Ni2In3 (P-3m1), using the Pd2In3 cell parameters by GGA-PBE -> density of states within about 0.2 eV of the Fermi energy 0.373 states/eV per atom
Ru2CoCu (Pmmm), +3% biaxial strain in the (001) plane by r²SCAN (remark: doubtful) -> density of states within about 0.2 eV of the Fermi energy 1.268 states/eV per atom, mean carrier speed at the Fermi energy 3.126 10⁵ m/s
WC-type VN (P-6m2) by GGA-PBE (remark: doubtful) -> density of states within about 0.2 eV of the Fermi energy 0.156 states/eV per atom
In2AlN2As (P3m1) by GGA-PBE -> density of states within about 0.2 eV of the Fermi energy 0.213 states/eV per atom
TiTaN2 (P4/mmm), (001) plane strained biaxially by +2% by GGA-PBEsol -> density of states within about 0.2 eV of the Fermi energy 0.459 states/eV per atom, average in-plane stress (tensile positive) 14.20 GPa
Si4GeSn3 (P2), +2.25% shear strain between [001] and [010] by GGA-PBEsol -> density of states within about 0.2 eV of the Fermi energy 0.044 states/eV per atom, strain-induced change in total energy 1.836 meV per atom, shearing stress 1.036 GPa
LuGa3 (Pm-3m), uniaxial [111] strain of +4.5% by GGA-PBE -> density of states within about 0.2 eV of the Fermi energy 0.389 states/eV per atom, mean carrier speed at the Fermi energy 7.548 10⁵ m/s, strain-induced change in total energy 11.87 meV per atom, uniaxial stress (tension positive) 3.919 GPa
CdI2-type VTe2 by DFT-LDA -> density of states within about 0.2 eV of the Fermi energy 0.849 states/eV per atom, mean carrier speed at the Fermi energy 3.039 10⁵ m/s, maximum local spin moment 0.000 μ_B
Ta2N (P6_3/mmc), using the Re2N cell parameters by LAK -> density of states within about 0.2 eV of the Fermi energy 0.387 states/eV per atom
VTa2NbN4 (P3m1) by GGA-PBE -> density of states within about 0.2 eV of the Fermi energy 0.362 states/eV per atom
auricupride (AuCu3), applied [110]–[001] shear of +1.5% by GGA-PBEsol -> density of states within about 0.2 eV of the Fermi energy 0.282 states/eV per atom, mean carrier speed at the Fermi energy 8.333 10⁵ m/s, strain-induced change in total energy 0.653 meV per atom, shearing stress 1.154 GPa
AuCuSn2 (Pmma), applied [100]–[001] shear of +4.5% by PBE+D3 -> density of states within about 0.2 eV of the Fermi energy 0.354 states/eV per atom